crystal, symmetry, functional, modulus of rigidity (Hill average) [GPa], isotropic Young's modulus in the Voigt–Reuss–Hill (VRH) scheme [GPa], second-order elastic constant C11 [GPa], second-order elastic constant C12 [GPa], second-order elastic constant C13 [GPa], second-order elastic constant C33 [GPa]
TlGaSb2, P-4m2, GGA-PBEsol, 19.87, 51.61, 72.05, 22.89, 33.24, 61.33